Simulation summary

Compound & Space group & Theory & Result \\
\hline
CdZnTe2 & I-42d & r2SCAN+rVV10 & pressure coefficient of the band gap dE_g/dP 84.3 meV/GPa; theoretical bandgap volume deformation potential α$_{V}$ -3.98 eV; theoretical slope of the minimum direct gap vs. ln(V/V$_{0}$) -3.98 eV; bulk modulus −V(∂P/∂V) 47.2 GPa \\
NiCaTl$_{2}$F$_{6}$ & Fm$\bar{3}$m, #225 & r2SCAN+U & Neel temperature 0.98 K; mean-field transition temperature T$_{MF}$ 1.3 K; paramagnetic Curie temperature θ$_{p}$ -1.3 K; bandwidth of spin-wave excitations 0.35 meV \\
C$_{12}$H$_{14}$N$_{2}$O$_{5}$ & P$\bar{1}$, #2 & r2SCAN+rVV10 & number of 2p electrons per nitrogen atom in filled states 2.8; centroid of the occupied N 2p PDOS (E$_{VBM}$ = 0) -5.79 eV \\
Ca3Hf3TaN8 & R-3m & r2SCAN meta-GGA & D(E$_{F}$) 0.22 per eV per atom \\